Computed values

crystal; symmetry; case; functional; surface energy [J/m²]
Ca2CuO3; Immm; (100) surface, 6.5 Å film; SevenNet-0 (machine-learned potential); 1.11